Calculated properties

1. monoclinic HfO2 [P21/c], Rh on Hf's site, charge -2, spin 1/2, about C1 symmetry, nucleus: O with 3 Hf at 2.08 to 2.14 Å, 2.54 Å from the atom with the most spin: r2SCAN on HSE06 geometries (remark: in a test radical the isotropic part was over 25% off the all-electron value) ¹⁷O isotropic hyperfine coupling constant -40.7 MHz, anisotropic part b of the ¹⁷O hyperfine interaction (A∥ = a_iso + 2b) -5.04 MHz